DFT results

At the DFT (LDA) level, a neutral carbon-site vacancy (site 1 of 3) in monoclinic ordered Ta0.6Nb0.4C [C2/m, #12] (30-atom cell, from the pure elements) shows a defect formation enthalpy ΔHf of 0.38 eV. According to SCAN, a neutral Si interstitial in GeSi4 [R3m] (40-atom cell, Si-rich) (remark: doubtful: it includes the strain energy of another functional's geometry) has a defect formation enthalpy ΔHf of 4.18 eV. At the DFT-PBEsol level, a neutral oxygen-site vacancy (site 1 of 3) in orthorhombic ordered Hf0.25Ti0.75O2 [Immm, #71] (36-atom cell, from the pure elements) shows a defect formation enthalpy ΔHf of 5.78 eV. At the DFT-PBE level, a neutral As vacancy (site 3 of 6) in ScBAs2 [Cm] (36-atom cell, from the pure elements) shows a defect formation enthalpy ΔHf of 3.42 eV. At the DFT-r2SCAN level, a neutral hydrogen-site vacancy (next to 2 Cs and 4 Rb) in cubic ordered Cs0.25Rb0.75H [Pm-3m, #221] (32-atom cell, from the pure elements) (remark: doubtful: it includes the strain energy of another functional's geometry) shows a defect formation enthalpy ΔHf of 0.98 eV. At the PET-OMat-S (machine-learned potential) level, a neutral silicon-site vacancy in tetragonal WGeSi [I4mm, #107] (27-atom cell, from the pure elements) shows a defect formation enthalpy ΔHf of 1.55 eV. According to PET-MAD-S 1.6 (machine-learned potential), a neutral gallium antisite on the antimony site (next to 3 Ga and 1 In) in trigonal InGa2PSb2 [P3m1, #156] (24-atom cell, from the pure elements) has a defect formation enthalpy ΔHf of 1.08 eV. According to DFT-PBE, a neutral aluminum-site vacancy (site 1 of 4) in monoclinic WPt6Al6 [Cm, #8] (26-atom cell, from the pure elements) (remark: doubtful: it includes the strain energy of another functional's geometry) has a defect formation enthalpy ΔHf of 1.49 eV. According to PET-OMat-S (machine-learned potential), a neutral nitrogen-site vacancy in w-InN (36-atom cell, N-rich) has a defect formation enthalpy ΔHf of 1.05 eV. According to r2SCAN+D4, a neutral antimony-site vacancy (site 2 of 3) in monoclinic BiSb3Te6 [Cm, #8] (30-atom cell, from the pure elements) (remark: doubtful: it includes the strain energy of another functional's geometry) has a defect formation enthalpy ΔHf of 1.98 eV. According to r2SCAN+D3(BJ), a neutral silicon antisite on the carbon site in trigonal Si2CGe [P3m1, #156] (36-atom cell, from the pure elements) (remark: doubtful: it includes the strain energy of another functional's geometry) has a defect formation enthalpy ΔHf of -0.53 eV. According to PBE+D3(BJ), a neutral tellurium-site vacancy (site 1 of 5) in trigonal CuSb2AlTe5 [P3m1, #156] (36-atom cell, from the pure elements) has a defect formation enthalpy ΔHf of 2.46 eV.